r²SCAN+rVV10 predicts that the etch step (*O)2(*SiH)SiF + HF(g) + H2O(g) → (*O)2SiF2 + *SiH2 + H2O(g) (HF breaking the Si-Si dimer bond, with H2O as the proton's relay; O inserted in two of its back bonds) on Si(100)-(2×1) surface with every surface dimer terminated by one H per atom (1.18 nm^2 surface supercell) has a lower bound on the transition state's imaginary frequency of 120 cm-1. r²SCAN+rVV10 gives the etch step (*O)3Si(OH) + HF(g) → (*O)3SiF + H2O(g) (HF replacing OH, with a neighbouring group of the surface as the proton's relay) on α-cristobalite SiO₂(101) with 4.9 single Si-OH groups per nm² (1.63 nm^2 surface supercell) a lower bound on the transition state's imaginary frequency of 231 cm-1.